{"compound": "Aurivillius-phase SrBi2Ta2O9", "space_group": "Cmc21", "system": "Er on Sr's site, with the pure elements as reservoirs", "method": "hybrid DFT (HSE06)", "remark": "the guest's 4f shell is frozen; not checked against measurements", "formation energy with Fermi level in mid gap [eV]": -2.05, "most stable charge with Fermi level in mid gap [e]": 1, "formation energy with Fermi level at valence band top (charge +1) [eV]": -3.93}
{"compound": "amorphous In-Ga-Zn oxide (In:Ga:Zn = 5:1:3)", "system": "O atom (bonded to 3 In; 2.70 Å from the defect) at an O vacancy holding two H (charge 0; as two H on metals; the missing O was bonded to 2 In and 2 Zn; nearest metals In at 2.1 Å, Zn at 2.3 Å, In at 2.4 Å, Zn at 2.6 Å and Zn at 3.7 Å)", "method": "DFT (r2SCAN)", "remark": "not checked against measurements; a learned potential made the glass; with the core hole its sign may differ", "initial-state O 1s binding-energy shift (relative to its element's mean in the defect-free film) [eV]": -0.56, "initial-state O 1s binding-energy shift (relative to the same atom without the defect) [eV]": -0.21}
{"compound": "ferroelectric orthorhombic HfO2", "system": "Ta at the Hf position complexed with Zr at the Hf position, q = -1, S = 1, approximate C1 symmetry", "method": "r2SCAN on HSE06 geometries", "remark": "the electron may be partly the host's own", "net spin on all the Hf atoms [electrons]": 0.18, "net spin on all the O atoms [electrons]": 0.51, "net spin on all the Ta atoms [electrons]": 1.24, "net spin on all the Zr atoms [electrons]": 0.07}
{"compound": "InGaZnO4 (amorphous)", "system": "O atom (bonded to 3 In and 1 Zn; 2.78 Å from the defect) at an O vacancy with one H 3.4 Å away (charge -1; as H on metal; the missing O was bonded to 3 In and 1 Ga; the metals nearest to the vacant site are Ga at 1.5 Å, Zn at 1.9 Å, Ga at 2.2 Å, Zn at 3.2 Å and Ga at 3.3 Å)", "method": "DFT (r2SCAN)", "remark": "such values missed their lab check; a learned potential made the glass; metals trap two of the electrons, and in HSE06 such forms are almost never as stable as charge +1", "quadrupole coupling C_Q of ¹⁷O [MHz]": 1.47, "field-gradient asymmetry η": 0.57}
{"compound": "Si2CN4", "space_group": "Aea2", "system": "Ca on Si's site", "method": "DD-RSH-CAM", "remark": "a further charge may be stable", "lowest stable charge [e]": -2}
{"compound": "the reaction TiCp2* → Ti(cyclo[CCHCHCHCH])(Cp)* + H* on Si-terminated TiSi(210) (axes b < c < a)", "method": "rev-vdW-DF2", "remark": "this method puts whole depositions too far uphill; the surface itself rearranges; an adsorbate's ring lies on the surface, and has nearly left its metal", "reaction energy (each species adsorbed separately) [eV]": -0.36}
{"compound": "bare Ge(100) surface with buckled (asymmetric) dimers ordered p(2×2)", "system": "reaction N2H4 → NHNH2* + H* (dissociative adsorption), slab model with a 1.28 nm² lateral cell", "method": "transition-state theory on rev-vdW-DF2//r2SCAN+rVV10", "remark": "r2SCAN+rVV10 missed its lab check on barriers", "log10 of the rate of crossing the barrier in s⁻¹ (from the gas at 1 Torr, per free site, 300 °C)": 2.1, "log10 of the rate of crossing the barrier in s⁻¹ (from the gas at 1 Torr, per free site, 400 °C)": 2.1, "log10 of the rate constant of crossing the barrier in s⁻¹ (from the adsorbed state, 100 °C)": -0.9, "log10 of the rate constant of crossing the barrier in s⁻¹ (from the adsorbed state, 200 °C)": 1.9, "log10 of the rate constant of crossing the barrier in s⁻¹ (from the adsorbed state, 300 °C)": 3.7, "log10 of the rate constant of crossing the barrier in s⁻¹ (from the adsorbed state, 400 °C)": 5.0}
{"compound": "HfO2/SiO2 (IL)/Si(110)", "system": "O atom (bonded to 3 Hf at 2.03 to 2.29 Å; 2.4 Å from the defect's centre; 3.2 Å into the amorphous HfO2 from the SiO2/HfO2 interface nearest the channel's upper face) at an O vacancy (charge 0; 2.9 Å into the amorphous HfO2 from the SiO2/HfO2 interface nearest the channel's upper face) in a stack", "method": "HSE06 ΔSCF", "remark": "atoms' shifts narrowly missed their lab check; one small model of the interface; includes this model's interface dipole; not converged with the cell's size", "core-level O 1s binding-energy shift (relative to the mean line inside the amorphous SiO2 on the channel's upper face without the defect) [eV]": -1.66}
{"compound": "wurtzite AlN with In on 16.7% of the cation sites and La on 16.7% of the cation sites", "system": "stress-free, one quasi-random Al32In8La8N48 cell, single domain", "method": "DFT-PBEsol", "remark": "the same calculation in r2SCAN+rVV10 missed its lab check", "piezoelectric constant d33 [pm/V]": 7.7, "piezoelectric constant d31 [pm/V]": -3.8, "piezoelectric constant d15 [pm/V]": -8.3, "piezoelectric constant d33,f of a clamped film (along c) [pm/V]": 4.88}
{"compound": "α-cristobalite SiO2(101) slab with 4.9 single Si–OH groups per square nanometer of surface", "system": "reaction B-O-H* + ZnEt2 → B-O-ZnEt* + C2H6 (next cycle's ligand exchange; following O-H* + BCl3 → O-BCl2* + HCl and then O-BCl2* + H2O → O-BCl(OH)* + HCl and then O-BCl(OH)* + H2O → O-B(OH)2* + HCl; the grafted B is bonded to one O of the surface), simulation box cross-sectional area: 1.63 nm2", "method": "rev-vdW-DF2//r2SCAN+rVV10", "remark": "not checked against measurements", "adsorption energy before reaction (negative if bound) [eV]": -0.57, "reaction energy (from the separated reactants to the separated products) [eV]": -1.39, "reaction energy (from the separated reactants to the separated products, at the best site found) [eV]": -1.45, "reaction energy (from the separated reactants to the adsorbed products, before desorption) [eV]": -1.51, "desorption energy of the gaseous product [eV]": 0.12}
{"compound": "reaction MoO2(acac)2(g) + 3/4 Al(CH3)3(g) → Mo(s) + 3/4 Al(acac)(CH3)2(g) + 1/2 CH2CCHCCH(g) + 9/2 HCHO(g)", "system": "acac: acetylacetonate", "method": "ωB97M-V with measured sublimation enthalpies", "remark": "this method missed its lab check", "reaction enthalpy at 298 K [eV]": 4.87}
{"compound": "hydroxylated α-Al2O3(0001), with 5.1 terminal OH and 5.1 bridging OH per nm²", "system": "Si atom (in SiH3; bonded to 3 H, and to O of the surface) of the adsorbed product of the step O-H* + SiH3(NiPr2) → O-SiH3* + HNiPr2, coverage 0.73 per nm²", "method": "r2SCAN on r2SCAN+rVV10 geometries", "remark": "the product may have lower forms", "Bader charge of Si (ground state) [e]": 2.80, "Bader charge of Si (with the core hole, counting its charge) [e]": 2.20, "adsorbate's gain of Bader electrons with the core hole (which overstates the charge transfer)": 0.25}